Computed values

| Crystal | Space group | Theory | Remark | Result | experiment |
|---|---|---|---|---|---|
| ScTi3Co4Ni4 | Cm | r²SCAN | doubtful | ρ<sub>calc</sub> 7.210 g/cc; ⟨d<sub>NN</sub>⟩ 2.470 Å; a 8.347 Å; lattice parameter b 4.643 Å; cell parameter along the c axis 8.349 Å; β (conventional cell) 110.3 deg | - |
| In<sub>6</sub>Al<sub>3</sub>GaP<sub>4</sub>As<sub>6</sub> | Pm, monoclinic | HSE06 | - | ρ<sub>calc</sub> 4.690 g/cc; ⟨d<sub>NN</sub>⟩ 2.497 Å; a 7.153 Å; lattice parameter b 4.131 Å; cell parameter along the c axis 17.10 Å; β (conventional cell) 98.01 deg | - |
| Ba2N2Cl | C2/c | r²SCAN | - | ρ<sub>calc</sub> 4.755 g/cc; ⟨d<sub>NN</sub>⟩ 2.187 Å; a 15.56 Å; lattice parameter b 4.331 Å; cell parameter along the c axis 7.154 Å; β (conventional cell) 101.6 deg | - |
| V<sub>4</sub>Fe<sub>3</sub>CoPt<sub>2</sub>Ni<sub>6</sub> | C2, monoclinic | PBEsol | - | ρ<sub>calc</sub> 10.40 g/cc; ⟨d<sub>NN</sub>⟩ 2.500 Å; a 5.054 Å; lattice parameter b 14.65 Å; cell parameter along the c axis 5.054 Å; β (conventional cell) 90.04 deg | - |
| NaCu<sub>2</sub>N (sodium copper nitride) | P4/mmm, tetragonal | r²SCAN | - | ρ<sub>calc</sub> 4.051 g/cc; ⟨d<sub>NN</sub>⟩ 2.003 Å; mean bond length at the Cu site for 2-fold coordination 1.861 Å; mean bond length at the Na site for 2-fold coordination 2.426 Å | - |
| AlInB4SbAs5 | Cm | PBEsol | - | ρ<sub>calc</sub> 5.332 g/cc; ⟨d<sub>NN</sub>⟩ 2.167 Å; a 13.45 Å; lattice parameter b 3.554 Å; cell parameter along the c axis 9.209 Å; β (conventional cell) 105.3 deg | - |
| PtAg<sub>2</sub>Hg<sub>2</sub>Cu<sub>3</sub> intermetallic | Pmmm, orthorhombic | r²SCAN | - | ρ<sub>calc</sub> 13.23 g/cc; ⟨d<sub>NN</sub>⟩ 2.771 Å; a 3.866 Å; lattice parameter b 4.043 Å; cell parameter along the c axis 8.053 Å; mean bond length at the Hg site for 12-fold coordination 2.814 Å | - |
| HfZrW4O16 | C2/m | rev-vdW-DF2 | - | ρ<sub>calc</sub> 5.854 g/cc; ⟨d<sub>NN</sub>⟩ 1.811 Å; a 15.59 Å; lattice parameter b 5.922 Å; cell parameter along the c axis 10.29 Å; β (conventional cell) 131.1 deg | - |
| Zr<sub>5</sub>Al<sub>3</sub> intermetallic | Fmmm, orthorhombic | r²SCAN | - | ρ<sub>calc</sub> 5.506 g/cc; ⟨d<sub>NN</sub>⟩ 2.979 Å; a 6.336 Å; lattice parameter b 8.013 Å; cell parameter along the c axis 12.76 Å; mean bond length at the Zr site for 12-fold coordination 3.068 Å | Zr5Al3 (phase not stated): density 5.392 g/cm³ (X-ray density) |
| HfZrSi2Se8 | I-4 | HSE06 | - | ρ<sub>calc</sub> 6.094 g/cc; ⟨d<sub>NN</sub>⟩ 2.378 Å; a 6.144 Å; cell parameter along the c axis 13.82 Å; mean bond length at the Zr site for 8-fold coordination 2.805 Å; mean bond length at the Hf site for 8-fold coordination 2.793 Å | - |
| NaLi3Au4Br8 | R-3m | PBEsol | - | ρ<sub>calc</sub> 5.516 g/cc; ⟨d<sub>NN</sub>⟩ 2.492 Å; a 8.194 Å; cell parameter along the c axis 22.85 Å; mean bond length at the Li site for 6-fold coordination 2.712 Å; mean bond length at the Na site for 6-fold coordination 2.866 Å | - |
| Zr<sub>2</sub>PtNi intermetallic | Pmn2<sub>1</sub>, orthorhombic | r²SCAN | - | ρ<sub>calc</sub> 10.09 g/cc; ⟨d<sub>NN</sub>⟩ 2.732 Å; a 4.225 Å; lattice parameter b 6.340 Å; cell parameter along the c axis 5.358 Å; mean bond length at the Ni site for 9-fold coordination 2.768 Å | - |
| InGa3As2Sb2 | Cm | r²SCAN | - | ρ<sub>calc</sub> 5.468 g/cc; ⟨d<sub>NN</sub>⟩ 2.542 Å; a 15.72 Å; lattice parameter b 4.251 Å; cell parameter along the c axis 7.342 Å; β (conventional cell) 117.4 deg | - |
| YLuTa<sub>2</sub>O<sub>8</sub> (yttrium lutetium tantalum oxide) | I-4, tetragonal | r²SCAN | - | ρ<sub>calc</sub> 8.587 g/cc; ⟨d<sub>NN</sub>⟩ 1.957 Å; a 5.175 Å; cell parameter along the c axis 10.89 Å; mean bond length at the Lu site for 8-fold coordination 2.326 Å; mean bond length at the Y site for 8-fold coordination 2.348 Å | - |
| V<sub>2</sub>Fe<sub>3</sub>S<sub>4</sub> (vanadium iron sulfide) | Cm, monoclinic | PBEsol | - | ρ<sub>calc</sub> 5.677 g/cc; ⟨d<sub>NN</sub>⟩ 2.230 Å; a 12.00 Å; lattice parameter b 3.228 Å; cell parameter along the c axis 8.379 Å; β (conventional cell) 134.2 deg | - |
| Hf<sub>3</sub>TiO<sub>8</sub> (hafnium titanium oxide) | Immm, orthorhombic | HSE06 | - | ρ<sub>calc</sub> 8.203 g/cc; ⟨d<sub>NN</sub>⟩ 2.011 Å; a 6.314 Å; lattice parameter b 6.750 Å; cell parameter along the c axis 6.757 Å; mean bond length at the Ti site for 6-fold coordination 1.982 Å | - |